## 2H-WSe₂ (P63/mmc) doped on the W site to V/(V + W) = 12.5% (2.0×10²¹ cm⁻³), bulk layered material, ordered neutral dopants, lattice constants fixed at pristine r2SCAN+rVV10 values, SOC neglected
r²SCAN on r²SCAN+rVV10 geometries results
remark: not checked against measurements
ΔE_VBM (doped minus undoped, host cores aligned): 0.205 eV
remaining spectral weight at the top of the valence band: 87 %
V-projected weight of the valence-band edge: 24 %
E_v(minority spin) − E_v(majority spin): 0.235 eV
shift of the conduction band minimum on doping, referenced to the host atomic cores: 0.078 eV
CBM spectral weight: 97 %

## YAl₃ (P6₃/mmc, No. 194), complex formed by the Y vacancy and interstitial N (V_Y–Nᵢ)
r²SCAN + defect scattering theory results
remark: not checked against measurements; only metastable, as the same atoms are lower as a pair
Tr(Δρ_0)/(3c) (c → 0): 58.3 μΩ cm per at.%
a-axis residual resistivity per atomic percent in the dilute limit: 77.6 μΩ cm per at.%
residual resistivity increase per at.% of defects along [001], dilute limit: 19.8 μΩ cm per at.%